Simulation summary

Calculations on AgTe glass (atomic ratio Ag:Te = 14:86) with r2SCAN+rVV10 (remark: a learned potential made the glass) yield a harmonic lattice specific heat CV at 100 K of 0.174 J/g·K, a harmonic lattice specific heat CV at 150 K of 0.187 J/g·K, a harmonic lattice specific heat CV at 200 K of 0.192 J/g·K, a harmonic lattice specific heat CV at 250 K of 0.195 J/g·K, a harmonic lattice specific heat CV at 300 K of 0.196 J/g·K and a harmonic lattice specific heat CV at 400 K of 0.198 J/g·K.
Calculations on Si21.7Mg12.2Sc4.2O61.9 glass with DFT-HSE06 (remark: a learned potential made the glass) yield a theoretical electronic band gap taking tail states into account of 5.673 eV.
With DFT-r2SCAN, we obtain for amorphous Zn28Sn27Ga24In21 oxide (remark: a learned potential made the glass) a static k value of 13.682.
Calculations on amorphous H31B27C23N19 at 2.721 g/cm³ with r2SCAN+rVV10 (remark: a learned potential made the glass; the glass is under strong stress) yield a P of 32.7 GPa.
Calculations on non-crystalline FeZrCoSi (atomic ratio Fe:Zr:Co:Si = 71:14:9:6) with DFT-r2SCAN (remark: a learned potential made the glass; some cells are partly ordered) yield a harmonic lattice specific heat CV at 100 K of 0.234 J/g·K, a harmonic lattice specific heat CV at 150 K of 0.312 J/g·K, a harmonic lattice specific heat CV at 200 K of 0.352 J/g·K, a harmonic lattice specific heat CV at 250 K of 0.374 J/g·K, a harmonic lattice specific heat CV at 300 K of 0.387 J/g·K and a harmonic lattice specific heat CV at 400 K of 0.400 J/g·K.
With a learned potential, we obtain for Al–Si–Sc–O–N glass (18 at.% Al, 17.6 at.% Si, 4.4 at.% Sc, 42 at.% O and 18 at.% N) a specific mass of 2.908 g cm⁻³, a number density of 83.268 atoms/nm³ and an average coordination number of the cations of 4.317.
With r2SCAN+rVV10, we obtain for PSeS glass (atomic ratio P:Se:S = 10:77:13) (remark: a learned potential made the glass) a specific mass of 3.71 g cm⁻³.
With r2SCAN+rVV10, we obtain for amorphous Si79B21 oxynitride with 18% N (remark: a learned potential made the glass) a harmonic lattice specific heat CV at 500 K of 1.01 J/g·K and a harmonic lattice specific heat CV at 600 K of 1.08 J/g·K.
With r2SCAN+rVV10, we obtain for amorphous Si28Ga10Se62 (remark: a learned potential made the glass; this method failed its lab check; its conductivities tend to be low) a thermal conductivity at 600 K from Allen-Feldman theory of 0.180 W m⁻¹ K⁻¹.
Calculations on GeTe glass (atomic ratio Ge:Te = 45:55) with r2SCAN+rVV10 (remark: a learned potential made the glass) yield a harmonic lattice specific heat CV at 500 K of 0.240 J/g·K and a harmonic lattice specific heat CV at 600 K of 0.241 J/g·K.
Calculations on Hf17.9Sc12.8La5.8O63.6 glass with r2SCAN+rVV10 (remark: a learned potential made the glass) yield a Cahill minimum lattice thermal conductivity at 300 K of 0.90 W m⁻¹ K⁻¹, a Cahill minimum lattice thermal conductivity κ_min at high temperature of 1.0 W m⁻¹ K⁻¹, a P-wave velocity VP of 4.90 km s⁻¹ and a transverse sound velocity of 2.52 km s⁻¹.
With DFT-r2SCAN, we obtain for Si–Al–Ta–O–N glass (25.5 at.% Si, 6.3 at.% Al, 5.2 at.% Ta, 42.2 at.% O and 20.8 at.% N) (remark: a learned potential made the glass) a theoretical electronic band gap taking tail states into account of 2.684 eV.
Calculations on Sn11.3Zn11.3In10.9Ge5.4O61.1 glass with r2SCAN+rVV10 (remark: a learned potential made the glass; this method failed its lab check; its conductivities tend to be low) yield an Allen-Feldman thermal conductivity at 300 K of 0.740 W m⁻¹ K⁻¹ and a thermal diffusivity at 300 K of 0.296 mm²/s.
With DFT-r2SCAN, we obtain for amorphous W60B40 (remark: a learned potential made the glass; this method failed its lab check) a thermal conductivity at 600 K of 9.25 W m⁻¹ K⁻¹.
With DFT-HSE06, we obtain for holes trapped by the film itself in Ge2As3Se5 glass (site-averaged) (remark: this method missed its lab check; a learned potential made the glass) an E_vert(+1→0) referenced to the valence band maximum of 0.76 eV and an E_CBM − ε_vert(+1→0) of 0.94 eV.
With r2SCAN+rVV10, we obtain for Pb14La5.4Te19.5O61.1 glass (remark: a learned potential made the glass) a harmonic lattice specific heat CV at 100 K of 0.166 J/g·K, a harmonic lattice specific heat CV at 150 K of 0.213 J/g·K, a harmonic lattice specific heat CV at 200 K of 0.246 J/g·K, a harmonic lattice specific heat CV at 250 K of 0.270 J/g·K, a harmonic lattice specific heat CV at 300 K of 0.288 J/g·K and a harmonic lattice specific heat CV at 400 K of 0.310 J/g·K.
With r2SCAN with HSE06's shift, we obtain for Si:H glass (74 at.% Si and 26 at.% H, mass density 1.986 g cm⁻³) (remark: a learned potential made the glass; this method failed a lab check: refractive index) a n(633 nm) of 3.625.
With r2SCAN+rVV10, we obtain for Ti14.3Nb12.7Sc3.2Zr1.6O68.3 glass (remark: a learned potential made the glass) a Cahill minimum lattice thermal conductivity at 300 K of 1.0 W m⁻¹ K⁻¹, a Cahill minimum lattice thermal conductivity κ_min at high temperature of 1.2 W m⁻¹ K⁻¹, a P-wave velocity VP of 5.61 km s⁻¹ and a transverse sound velocity of 2.99 km s⁻¹.
Calculations on Hf19.3Si14O66.7 glass with r2SCAN+rVV10 (remark: a learned potential made the glass) yield a harmonic lattice specific heat CV at 100 K of 0.141 J/g·K, a harmonic lattice specific heat CV at 150 K of 0.211 J/g·K, a harmonic lattice specific heat CV at 200 K of 0.268 J/g·K, a harmonic lattice specific heat CV at 250 K of 0.313 J/g·K, a harmonic lattice specific heat CV at 300 K of 0.349 J/g·K and a harmonic lattice specific heat CV at 400 K of 0.398 J/g·K.
With r2SCAN+rVV10, we obtain for In18.9Ga11.5Zn8.2Zr2.5O58.8 glass (remark: a learned potential made the glass) a specific mass of 6.09 g cm⁻³.
Calculations on Sc on Si's site in amorphous Si3N4 (mean over sites, Fermi level at the valence band's top, against hcp Sc and Si) with DFT-r2SCAN (remark: the same calculation in HSE06 failed its lab check in oxides; a learned potential made the glass) yield an E_form for charge state 0 of 0.44 eV and an E_form for charge state -1 of 0.70 eV.
Calculations on amorphous La59Al22Ti11Nb8 oxide with r2SCAN+rVV10 (remark: a learned potential made the glass) yield an average BEC of Al of 2.73 e, an average BEC of La of 4.13 e, an average BEC of Nb of 5.34 e, an average BEC of O of -2.40 e and an average BEC of Ti of 4.21 e.
Calculations on Si–Ca–O–N glass (29.5 at.% Si, 13.2 at.% Ca, 27.5 at.% O and 29.8 at.% N) with r2SCAN+rVV10 (remark: a learned potential made the glass) yield a harmonic lattice specific heat CV at 500 K of 0.912 J/g·K and a harmonic lattice specific heat CV at 600 K of 0.966 J/g·K.
With r2SCAN+rVV10, we obtain for amorphous B45N40H15 at 2.411 g/cm³ (remark: a learned potential made the glass) a P of 3.3 GPa.